Simulation summary

Compound & Symmetry & Functional & Result \\
\hline
La2NiIr2 & Immm & the RPA on formation and cohesion (on r2SCAN's orbitals) & formation energy E$_{f}$ at the RPA level -0.51 eV per atom \\
tetragonal HgCuAgSiSe$_{4}$ & I$\bar{4}$, #82 & HSE06 with spin-orbit coupling where it matters, averaged at 300 K, over all directions & direction-averaged hole mass from HSE06 0.87 mₑ \\